Calculated properties

Formula, Theory, Result
O/Pt(111) at +2% strain after exposure to 10 L of O2 at 450 K, the mean of r²SCAN and BEEF-vdW, Ead of the most recently adsorbed O atoms -1.24 eV; average adsorption energy per O atom -1.24 eV
"Sn in a void of the film (site 1, with 4 Ti and 5 Si as neighbours) at a contact of amorphous Ti0.50Si0.50 on Si, sample 23", "r²SCAN (VASP, relaxed, k points: 4, spin orbit: False)", segregation energy relative to the bulk -0.24 eV; shift in the Schottky barrier for electrons -0.200 eV; dopant-induced volume change 17.4 Å^3
Ru (11-23) grain boundary (structure 2) with S at interstitial site 1, "LDA (SIESTA, on a learned potential's structure, single-ζ, mesh ang: 45, transmission mesh ang: 260)", area-specific resistance 0.658 fΩ m²
a Σ11(113) grain boundary in Rh with B for its tight atom, "r²SCAN (our DFT code, on a learned potential's structure, mesh ang: 24)", E_seg per defect -0.33 eV; grain boundary formation energy 0.0600 J m⁻²
"Si-site Se at the junction of amorphous Ti0.50(Si,Ge)0.50 with Si0.5Ge0.5 (sample no. 13, layer 4, site no. 2, local environment: 2 Ge, 2 Si)", a tunnelling model on HSE06+SOC, log₁₀ of contact resistivity ρc in Ω-cm² -9.43
"amorphous Ti0.50Si0.50 contact on Si (sample 23) with P at void site 2 of the film, next to 3 Ti and 5 Si atoms", a tunnelling model on HSE06+SOC, log₁₀ of contact resistivity ρc in Ω-cm² -8.86
"C migration along the Si⁰-Si³⁺-O path at the Si(110)/SiO2 interface (model G, entry 17, Si-Si bond length 2.33 Å, Si-O-Si angle 136°)", "HSE06 (VASP, on relaxed structures, arrangements: 3, mesh: 4)", form. energy w.r.t. the atom in c-Si 0.64 eV
Mo Σ9(114) grain boundary (structure 2), "r²SCAN (our DFT code, on a learned potential's structure)", area-specific resistance 0.967 fΩ m²
"Ga-on-Si defect in atomic layer 5 (site 3, next to 4 Si atoms) of the Si/amorphous Ti0.50Si0.50 junction, wide sample 3", "HSE06 (VASP, unrelaxed)", segregation energy relative to the bulk -0.96 eV; shift in the Schottky barrier for electrons 0.456 eV
"P migration along the Si⁰–Si²⁺–O path at the Si(001)/SiO2 interface (model B, entry 29, Si–Si bond length 2.36 Å, Si–O–Si bond angle 143°)", "HSE06 (CP2K, on relaxed structures, arrangements: 3)", total-energy change for the migration step -0.08 eV
SiCl2 + H3Ge–Br insertion reaction, CCSD(T) at the basis limit, barrier to insertion 39.82 kJ mol⁻¹; ΔE_rxn -175.09 kJ mol⁻¹
oxygen on a monolayer of W on Mo on W(110) at +1% strain, "RPA (VASP, free layers: 3, layers: 6)", differential O adsorption energy from 1/2 to 1 ML -3.62 eV
"O jump via O-Si(IV)-O in model B of amorphous SiO2 (around site 1, Si-O-Si bond angles 117° and 130°)", "HSE06 (VASP, on relaxed structures)", total-energy change for the migration step -0.08 eV
oxygen adsorbed on Ru(0001) strained by -2.5%, "RPA (GPAW, free layers: 2, layers: 4)", differential O adsorption energy from 1/2 to 1 ML -1.39 eV
Si/amorphous Ti0.33Si0.67 interface (sample 1) with B in place of Si at site 4 of layer 2 (neighboring atoms: 1 Ti and 4 Si), HSE06+SOC, segregation energy relative to the bulk -0.7 eV; shift in the Schottky barrier for electrons 0.192 eV
AlI + H3Si–Cl insertion reaction, CCSD(T) at the basis limit, barrier to insertion 68.25 kJ mol⁻¹; ΔE_rxn -138.01 kJ mol⁻¹
the insertion of GeH2 into H3Si-SiH2F, "CCSD(T) (PySCF, basis: cc-pV(T+d)Z)", ΔE_rxn -178.81 kJ mol⁻¹
Σ17(530) GB in Mo with O occupying interstitial position 3, r2SCAN, E_seg per defect -2.28 eV; grain boundary formation energy 0.81 J m⁻²; excess volume 0.436 Å; area-specific resistance 1.004 fΩ m²
"substitutional Al on Ge site 7 (3 Ti, 2 Ge and 1 Si neighbors) in plane 1 of the amorphous Ti0.50(Si,Ge)0.50/Si0.5Ge0.5 contact (wide sample 3)", HSE06+SOC, segregation energy relative to the bulk -0.99 eV; shift in the Schottky barrier for electrons 0.069 eV
"In for Si in the film (site 1, with 4 Co and 2 Si as neighbours) at a contact of amorphous Co0.50Si0.50 on Si, sample 1", HSE06+SOC, segregation energy relative to the bulk -1.69 eV; shift in the Schottky barrier for electrons -0.07 eV
oxygen on Sc(0001) at +3% strain, the mean of r²SCAN and BEEF-vdW, "adsorption energy E_ads of O at 1/4 monolayer -6.60 eV; ΔE_ads(O, 1/4 → 1/2 ML) -6.52 eV; differential O adsorption energy from 1/2 to 1 ML -6.37 eV; ΔΦ at 1/4 ML 0.03 eV; O–surface stretching frequency at 1/4 ML 234 1/cm; energy to exchange the top two layers with adsorbed oxygen 0.00 eV/atom"
"substitutional Sn on Ge site 3, coordinated by 1 Ti, 2 Ge and 1 Si, in atomic layer 1 of the Si0.5Ge0.5/amorphous Ti0.33(Si,Ge)0.67 interface (sample 2)", "HSE06 (VASP, unrelaxed, k points: 2, spin orbit: False)", segregation energy relative to the bulk -0.53 eV; shift in the Schottky barrier for electrons -0.003 eV
"P for Ge in the film (site 6, with 5 Ti, 1 Ge and 1 Si as neighbours) at a contact of amorphous Ti0.50(Si,Ge)0.50 on Si0.5Ge0.5, wide sample 4", "r²SCAN (VASP, relaxed)", segregation energy relative to the bulk -1.15 eV; shift in the Schottky barrier for electrons 0.01 eV; dopant-induced volume change 0.101 Å^3
"As for Si in the film (site 23, with 7 Ti and 2 Si as neighbours) at a contact of amorphous Ti0.50Si0.50 on Si, wide sample 7", HSE06+SOC, segregation energy relative to the bulk -0.33 eV; shift in the Schottky barrier for electrons 0.004 eV